[GGA-PBEsol] ZrGeTiSiO8 in I-4m2, at 10 GPa: volume = 10 Å³/atom